Cr3O4 in I41/amd, no. 141, transition: Néel by HSE06 fit to orders => θ_CW (HSE06, fit to magnetic configurations) -108 K
Cu3V2O8 in R-3m, no. 166, transition: Néel by HSE06 fit to orders => θ_CW (HSE06, fit to magnetic configurations) -28 K
Mn3WN4 in P-43m, no. 215, transition: Néel by HSE06 fit to orders => θ_CW (HSE06, fit to magnetic configurations) -2073 K
MgVO2 in R-3m, transition: Néel by HSE06 fit to orders => θ_CW (HSE06, fit to magnetic configurations) -1606 K
BaFe3AsO7 in R-3m, no. 166, transition: Néel by HSE06 fit to orders => θ_CW (HSE06, fit to magnetic configurations) -1122 K
LiCa2Mn2P3 in Cmcm, no. 63, transition: Néel by HSE06 fit to orders => θ_CW (HSE06, fit to magnetic configurations) -1718 K
GdPaO4 in R-3m, no. 166, transition: Néel by HSE06 fit to orders => θ_CW (HSE06, fit to magnetic configurations) -4 K
FeAlRh2O6 in P-6m2, no. 187, transition: Néel by HSE06 fit to orders => θ_CW (HSE06, fit to magnetic configurations) -1745 K